Calculated properties

Formula  Space group  System  Method  Remark  Energy of formation [eV]
double perovskite Ba2ZnMoO6  -  neutral Zn-on-Mo antisite, 40-atom host supercell, chemical potentials taken from the elemental phases  r2SCAN  -  10.09
wurtzite CdTe  P63mc  neutral Te vacancy, 36-atom cell, Cd-rich  r2SCAN  -  1.95
Zr3C2  R-3c  neutral C interstitial, 30-atom cell, C-rich  r2SCAN  -  -1.83
cubic ZnPb  Pm-3m, #221  neutral Zn-on-Pb antisite, supercell size: 32 atoms, chemical potential limit: Pb-rich  MACE-MPA-0 (machine-learned potential)  -  -0.32
trigonal Sr3Nb2TiO9  P-3m1, #164  neutral vacant Nb site, 30-atom host supercell, chemical potentials taken from the elemental phases  PBE  doubtful: it includes the strain energy of another functional's geometry  5.54
Sn6Ge5Si  P1  neutral H interstitial, 24-atom cell, from the pure elements  PET-OMAD-S (machine-learned potential)  -  0.83
tetragonal LiCoAs  P4/nmm, #129  neutral As-on-Li antisite, 24-atom host supercell, chemical potentials taken from the elemental phases  PET-OMat-S (machine-learned potential)  -  1.63
spherocobaltite (CoCO3)  -  neutral vacant O site, 40-atom host supercell, chemical potentials taken from the elemental phases  r2SCAN  doubtful: it includes the strain energy of another functional's geometry  5.01
InN  F-43m  neutral N vacancy, 32-atom cell, N-rich  MACE-MPA-0 (machine-learned potential)  -  1.17
InGaTe2  R-3m  neutral Ga-on-Te antisite, 28-atom cell, from the pure elements  r2SCAN  -  0.80
hexagonal Laves phase HfCr2  -  neutral vacant Hf site, supercell size: 36 atoms, chemical potential limit: Hf-rich  r2SCAN  -  5.69
monoclinic HgAlInS2Se2  C2, #5  neutral vacant Hg site, 35-atom host supercell, chemical potentials taken from the elemental phases  PBE  -  2.57
monoclinic ordered Si0.5Ge2.5N4  Pm, #6  neutral vacant N site (site 1 of 8), 28-atom host supercell, chemical potentials taken from the elemental phases  PBEsol  doubtful: it includes the strain energy of another functional's geometry  3.69
triclinic NaBH8O7  P-1, #2  neutral vacant H site (site 2 of 8), 34-atom host supercell, chemical potentials taken from the elemental phases  PBE+D3(BJ)  -  2.98
tetragonal SiS2  I-42d, #122  neutral Si self-interstitial, supercell size: 30 atoms, chemical potential limit: Si-rich  PBE  -  3.06
alpha-LiH2N  I-4  neutral Li vacancy (13-fold site), 32-atom cell, from the pure elements  r2SCAN  doubtful: it includes the strain energy of another functional's geometry  3.70